First-principles data

1. monoclinic Mo<sub>2</sub>Zn<sub>3</sub>O<sub>9</sub> (space group P2<sub>1</sub>/m), arsenic dopant on an oxygen site (AsO) (site 7 of 7), 1/18 substitution: HSE06 mean distance from the doped site to its nearest neighbour 2.409 Å, change in volume per atom 3.118 %
2. cubic Sr<sub>4</sub>SbTe<sub>3</sub> (space group Pm-3m), tin dopant on an antimony site (SnSb), 1/4 substitution: HSE06 substitution energy 1.11 eV
3. tetragonal OsBeSi (space group I4mm): SG4 energy of formation -0.58 eV per atom
4. monoclinic ordered HgS<sub>0.2</sub>Se<sub>0.2</sub>Te<sub>0.6</sub> (space group Cm), arsenic dopant on a tellurium site (AsTe) (site 3 of 3), 1/9 substitution: rMS-RPBEl calculated gap between filled and empty levels 0.000 eV
5. Sn<sub>4</sub>Zn<sub>2</sub>Sr<sub>3</sub>, (110) film, approximately 9 Å thick, indexed in the ordered unit cell, with Pb on the outermost Sn sites: HSE06 work function 3.23 eV
6. triclinic PtSnTe<sub>2</sub>S<sub>2</sub> (space group P-1): LDA energy of formation -0.37 eV per atom
7. tetragonal ordered In<sub>0.75</sub>Ga<sub>0.25</sub>Sb (space group P-4m2), germanium dopant on a gallium site (GeGa), 1/4 substitution: r²SCAN (remark: doubtful) net spin moment of the cell 0.250 μB, largest spin moment on one atom 0.036 μB
8. trigonal AgBa<sub>2</sub> (10-10) (space group P-3m1), 12.3 Å thin film: TM work function 2.32 eV
9. cubic ordered Mg<sub>0.75</sub>Cd<sub>0.25</sub>S (space group P-43m), tellurium dopant on a sulfur site (TeS), 1/16 substitution: DD-r2SCANH calculated widest gap near the Fermi level 4.130 eV, calculated gap between filled and empty levels 4.130 eV
10. tetragonal Ag<sub>2</sub>AuSiSe<sub>4</sub> (100) (space group I-42m), 8.7 Å thin film: PBEsol density of states within about 0.2 eV of the Fermi level 0.413 states/eV per atom
11. rhombohedral ordered BaPd<sub>3</sub>Ga<sub>0.5</sub>Al<sub>0.5</sub> (11-20) (space group R-3), 10.0 Å thin film: HISS calculated band gap 0.00 eV
12. orthorhombic Ir<sub>5</sub>V (100) (space group Cmmm), 7.6 Å thin film: rMS-RPBEl work function 5.11 eV
13. monoclinic Ni<sub>4</sub>PdPt<sub>4</sub>Fe<sub>3</sub> (space group Pm), neutral platinum-on-nickel antisite (PtNi) (next to 4 Fe, 2 Ni, 2 Pd and 4 Pt), 24-atom supercell, referenced to the pure elements: HSE06 (remark: doubtful: it includes the strain energy of another functional's geometry) defect formation energy 0.09 eV
14. monoclinic PdSiS<sub>3</sub> (space group C2/m), iron dopant on a palladium site (FePd), 1/6 substitution: HSE06 calculated widest gap near the Fermi level 1.978 eV, calculated gap between filled and empty levels 1.978 eV, net spin moment of the cell 4 μB, largest spin moment on one atom 3.558 μB
15. monoclinic NaO<sub>2</sub>Cl (100) (space group C2/c), 14.5 Å thin film: HSE06 ionization potential 6.17 eV
16. V8W (space group I4/mmm), Cr substituting for V (14-fold site), 1 in 24: HSE06 density of states within about 0.4 eV of the Fermi level 1.024 states/eV per atom
17. trigonal TaZrSe<sub>2</sub>Te<sub>2</sub> (space group P-3m1), neutral tellurium self-interstitial (Te<sub>i</sub>), 24-atom host supercell: r2SCAN+D3(BJ) largest shift of a host atom 0.524 Å
18. monoclinic SrGeF (space group C2/m): r²SCAN mean electron mass 0.09 electron masses
19. orthorhombic In<sub>2</sub>STe<sub>2</sub> (space group Fdd2), neutral indium-on-tellurium antisite (InTe), 30-atom host supercell: HSE06 calculated widest gap near the Fermi level 0.480 eV, calculated gap between filled and empty levels 0.000 eV
20. monoclinic BiAuO<sub>2</sub> (110) (space group P2<sub>1</sub>/m), 9.2 Å thin film: PBEsol electron affinity 4.38 eV
21. tetragonal Pt<sub>4</sub>BaB<sub>4</sub> (001) (space group I4/m), 5.3 Å thin film: HSE06 work function 4.10 eV
22. tetragonal GaRh<sub>5</sub>Mg<sub>2</sub>B<sub>2</sub> (space group P4/mbm), cadmium dopant on a gallium site (CdGa), 1/4 substitution: r2SCAN+D3(BJ)-ATM density of states within about 0.4 eV of the Fermi level 0.284 states/eV per atom
23. CoPd4Al5 (space group P4/mmm), (110) surface, 8.5 Å film: HISS density of states within about 0.2 eV of the Fermi level 0.262 states/eV per atom, spin polarisation near the Fermi level -5.33 %, largest spin moment on one atom 1.756 μB
24. W3FeS4 (space group P-1): PBEsol+DMFT largest lasting moment of a d shell in the paramagnet 2.952 μB, largest instantaneous moment of a d shell 3.051 μB
25. inverse perovskite SnCa<sub>3</sub>O, antimony dopant on a tin site (SbSn), 1/8 substitution: HSE06 largest spin moment on one atom 0.015 μB
26. orthorhombic HfTi<sub>3</sub>CN<sub>3</sub> (space group Amm2): r²SCAN energy of formation -1.72 eV per atom
27. monoclinic ScClI<sub>2</sub> (space group C2/m), sheet, 2 monolayers: HSE06+D3 cleavage energy 0.11 J/m²
28. triclinic ordered Pb<sub>4</sub>SnS<sub>2.5</sub>Se<sub>2.5</sub> (space group P-1), neutral tin-on-lead antisite (SnPb) (site 4 of 4), 40-atom supercell, referenced to the pure elements: HSE06 (remark: doubtful: it includes the strain energy of another functional's geometry) defect formation energy 0.47 eV
29. Pb3CdSeTe3 (space group Pmmm), neutral Pb-on-Te antisite (site 1 of 2), 32-atom cell: PBEsol (remark: doubtful: the moment doesn't fit the electron count, so bands are partly filled on this k-mesh) net spin moment of the cell 0.745 μB, largest spin moment on one atom 0.121 μB
30. FeAu4 (space group I4/mmm), (001) surface, 9.9 Å film: HISS density of states within about 0.2 eV of the Fermi level 0.224 states/eV per atom, spin polarisation near the Fermi level -15.61 %, largest spin moment on one atom 3.507 μB
31. tetragonal AgMg<sub>3</sub>Sr<sub>4</sub> (110) (space group P4/mmm), 5.7 Å thin film: HISS (remark: doubtful) density of states within about 0.2 eV of the Fermi level 0.833 states/eV per atom
32. tetragonal Al<sub>5</sub>FeRu<sub>4</sub> (space group P4/mmm), neutral aluminum-on-ruthenium antisite (AlRu) (8-fold site), 40-atom host supercell: r²SCAN (remark: doubtful) density of states within about 0.4 eV of the Fermi level 0.475 states/eV per atom, net spin moment of the cell 8.844 μB